First-principles data

Ga2InP2As (Cm), (010) slab, t_film = 6.0 Å by GGA-PBEsol => surface energy 0.77 J/m²
HfZr2CN2 (Imm2), (010) surface, 6.9 Å film by SevenNet-l3i5 (machine-learned potential) => surface energy 1.47 J/m²